{"compound": "CoPd", "space_group": "R-3m, no. 166", "system": "+2.25% strain applied along the [0001] axis", "method": "GGA-PBE", "average DOS within approximately ±0.2 eV of the Fermi level [states/eV per atom]": 1.175, "mean Fermi speed [10⁵ m/s]": 3.410, "spin polarization near EF [%]": -74.31, "largest local spin magnetic moment μ_spin [μ_B]": 1.934, "strain energy [meV/atom]": 5.678, "uniaxial stress σ (positive in tension) [GPa]": 6.031, "experiment": "unstrained CoPd (phase not stated): ordered moment = 2 μB (for Co, neutron diffraction)"}
{"compound": "Cd4S3Se", "space_group": "C2/m", "system": "-0.5% biaxial strain in the (001) plane", "method": "PBE+D3", "average DOS within approximately ±0.2 eV of the Fermi level [states/eV per atom]": 0.062}
{"compound": "BaMgBiCl", "space_group": "P4/nmm, no. 129", "method": "RPBE", "average DOS within approximately ±0.2 eV of the Fermi level [states/eV per atom]": 0.236}
{"compound": "HfZr4CN4", "space_group": "R-3m", "method": "DFT-LDA", "average DOS within approximately ±0.2 eV of the Fermi level [states/eV per atom]": 0.301}